Calculated properties

formula; case; theory; remark; thermochemical threshold energy at 0 K [eV]
gas-phase dissociative attachment (e + TiF3(NH3) → NH3 + TiF3⁻); -; CCSD(T)//ωB97X-D3(BJ); "not checked against measurements; spin-contaminated"; 0.08
the gas-phase dissociative electron attachment e⁻ + ZrOI → ZrO + I⁻; -; B2GP-PLYP-D3(BJ)//ωB97X-D3(BJ); "not checked against measurements; a ground state's spin is unsure"; 0.60
the gas-phase dissociative ionization e⁻ + SnHCl3 → SnCl3 + H⁺ + 2 e⁻; -; CCSD(T)//ωB97X-D3(BJ); not checked against measurements; 16.59
gas-phase dissociative ionization e⁻ + GaH(OtBu) → Ga(OtBu) + H⁺ + 2 e⁻; -; B2GP-PLYP-D3(BJ)//ωB97X-D3(BJ); not checked against measurements; 14.56
gas-phase dissociative ionization e⁻ + InCl(NEt2) → In(NEt2)⁺ + Cl + 2 e⁻; -; B2GP-PLYP-D3(BJ)//ωB97X-D3(BJ); not checked against measurements; 9.12
formation of the Mo(CO)⁺/Cl⁻ ion pair in electron collisions with free MoCl(CO) molecules; -; CCSD(T)//ωB97X-D3(BJ); not checked against measurements; 7.58
electron-impact fragmentation of Mo(C2H4)(CO)3 gas into the anion Mo(CO)3⁻ and the cation C2H4⁺; -; B2GP-PLYP-D3(BJ)//ωB97X-D3(BJ); not checked against measurements; 10.29
gas-phase dissociative electron attachment e⁻ + HfMeCl2 → HfCl2 + CH3⁻; -; ωB97M-V//ωB97X-D3(BJ); not checked against measurements; 2.98
the gas-phase dissociative ionization e⁻ + 1,3,5-C6H3F3 → C6H3F2⁺ (SMILES Fc1c[c]cc(F)c1) + F + 2 e⁻; parent molecule: 1,3,5-trifluorobenzene; ωB97M-V//ωB97X-D3(BJ); -; 14.32
gas-phase dissociative ionization e⁻ + GaH(NMe3) → Ga(NMe3) + H⁺ + 2 e⁻; -; ωB97M-V//ωB97X-D3(BJ); not checked against measurements; 16.38
gas-phase dissociative electron attachment e⁻ + SiF(NHMe) → Si(NHMe) + F⁻; -; B2GP-PLYP-D3(BJ)//ωB97X-D3(BJ); not checked against measurements; 2.91
gas-phase dissociative ionization e⁻ + n-C3F7 → C2F5 + CF2⁺ + 2 e⁻; parent molecule: heptafluoropropyl radical; r2SCAN-D4//ωB97X-D3(BJ); not checked against measurements; 13.44
the gas-phase dissociative electron attachment e⁻ + AuF → Au + F⁻; -; B2GP-PLYP-D3(BJ)//ωB97X-D3(BJ); not checked against measurements; -0.45
F-atom loss on electron ionization of gaseous SFCl (products: SCl⁺ + F + 2 e⁻); -; B2GP-PLYP-D3(BJ)//ωB97X-D3(BJ); not checked against measurements; 12.92
the gas-phase dissociative ionization e⁻ + Mo(O)HCl → Mo(O)H + Cl⁺ + 2 e⁻; -; B2GP-PLYP-D3(BJ)//ωB97X-D3(BJ); not checked against measurements; 17.62
gas-phase dissociative electron attachment e⁻ + (SiMeCl2)2 → CH3SiClSiCl2CH3⁻ + Cl; parent molecule: 1,1,2,2-tetrachloro-1,2-dimethyldisilane; r2SCAN-D4//ωB97X-D3(BJ); not checked against measurements; 2.49
gas-phase dissociative electron attachment e⁻ + HNMe2 → CH2NHMe⁻ + H; parent molecule: dimethylamine; ωB97M-V//ωB97X-D3(BJ); not checked against measurements; 4.38
dissociation of an isolated MoCl2(CO)2 molecule into MoCl(CO)2 and Cl⁻ upon capture of a free electron; -; CCSD(T)//ωB97X-D3(BJ); "not checked against measurements; a ground state's spin is unsure"; 0.44
gas-phase dissociative electron attachment e⁻ + AlCl(NMe3) → Al(NMe3) + Cl⁻; -; ωB97M-V//ωB97X-D3(BJ); not checked against measurements; 1.74
electron-impact fragmentation of SiH3(CF3) gas into a rearranged SiH2(CF3)⁺ cation and the atomic anion H⁻; -; CCSD(T)//ωB97X-D3(BJ); not checked against measurements; 9.89
H-atom loss on electron ionization of gaseous Si2H3 (products: SiH2Si⁺ + H + 2 e⁻); parent molecule: disilenyl radical; PBE0-D3(BJ)//ωB97X-D3(BJ); not checked against measurements; 10.57
the gas-phase dissociative electron attachment e⁻ + Si(allyl)F3 → SiF3 + allyl⁻; -; B2GP-PLYP-D3(BJ)//ωB97X-D3(BJ); not checked against measurements; 3.10
gas-phase dissociative ionization e⁻ + Ga(Me-amd) → Ga + Me-amd⁺ (rearranged) + 2 e⁻; Me-amd: N,N'-dimethylacetamidinato; B2GP-PLYP-D3(BJ)//ωB97X-D3(BJ); not checked against measurements; 11.91
the gas-phase dissociative ionization e⁻ + thiophene → C4H3S (SMILES [c]1ccsc1) + H⁺ + 2 e⁻; -; CCSD(T)//ωB97X-D3(BJ); not checked against measurements; 18.53
the gas-phase dissociative ionization e⁻ + CoCp(PH3) → Co(PH3) + Cp⁺ + 2 e⁻; -; PBE0-D3(BJ)//ωB97X-D3(BJ); "not checked against measurements; a ground state's spin is unsure"; 12.03
NCO⁺ + Te(NCO) + 2e⁻ fragmentation channel of gas-phase Te(NCO)2 under electron impact; -; CCSD(T)//ωB97X-D3(BJ); not checked against measurements; 14.21
Cl⁺ fragment ion production via e⁻ + PHCl → PH + Cl⁺ + 2e⁻ in the gas phase; -; r2SCAN-D4//ωB97X-D3(BJ); not checked against measurements; 16.41
the gas-phase dissociative ionization e⁻ + NiBr2 → NiBr + Br⁺ + 2 e⁻; -; ωB97M-V//ωB97X-D3(BJ); not checked against measurements; 14.72
gas-phase dissociative electron attachment e⁻ + MoCp(OH) → Mo(OH)⁻ + Cp; -; B2GP-PLYP-D3(BJ)//ωB97X-D3(BJ); not checked against measurements; 3.72
the gas-phase dissociative electron attachment e⁻ + Rh(EtCp)(C2H4)2 → Rh(C2H4)2 + EtCp⁻; -; ωB97M-V//ωB97X-D3(BJ); not checked against measurements; 1.68
gas-phase dissociative ionization e⁻ + SiH2(NHtBu)2 → SiH2(NHtBu)⁺ + NHtBu + 2 e⁻; -; ωB97M-V//ωB97X-D3(BJ); not checked against measurements; 10.47
gas-phase dissociative ionization e⁻ + BMe2(OH) → BMe(OH)⁺ + CH3 + 2 e⁻; -; CCSD(T)//ωB97X-D3(BJ); not checked against measurements; 10.60